* TiNbO4 [#22]: PBEsol+U highest spin magnetic moment among all atomic sites 0.617 μ_B
* ordered InSe0.5S0.5 [#156]: HSE06 hybrid DFT computed minimum direct band gap 1.324 eV